Calculated properties

ReRb<sub>2</sub>CsO<sub>4</sub> in I-4 by DFT-PBEsol => static k value 9.0
alpha-cristobalite GeO<sub>2</sub> in P4<sub>1</sub>2<sub>1</sub>2 by DFT-PBEsol => static k value 5.7; vs measured: GeO2 (phase not stated): static permittivity = 7.44 (in the basal plane, 298 K, infrared)
IrF3 in R-3c by DFT-PBEsol (remark: doubtful) => static k value 7.6
MgCa<sub>2</sub>SO<sub>6</sub> in Fm-3m by DFT-PBEsol => static k value 19.8
KHCl2 in R-3m by DFT-PBEsol => static k value 6.8
MoLiRbO<sub>4</sub> in P6<sub>3</sub> by DFT-PBEsol => static k value 7.5
SnMg<sub>2</sub>SiN<sub>4</sub> in I-4, ε<sub>biax</sub> = -3% in the (001) plane by DFT-r2SCAN => static k value 8.6
Al<sub>6</sub>P<sub>4</sub>SbAs in C222 by DFT-PBEsol (remark: doubtful) => static k value 11.4
SnAl<sub>2</sub>ZnN<sub>4</sub> in I-42m by DFT-PBEsol => static k value 10.1
Ti<sub>2</sub>In<sub>2</sub>O<sub>7</sub> in C2/m by DFT-PBEsol => static k value 13.7
InGa2Al3N6 in P3m1, -2.25% biaxial strain in the (0001) plane by DFT-PBEsol (remark: doubtful) => static k value 9.8